- manganese(II) selenide [P63/mmc, No. 194], biaxial ε∥ = +1.5%, (10-10) plane: hybrid DFT (HSE06) max. atomic spin moment ms 4.369 μB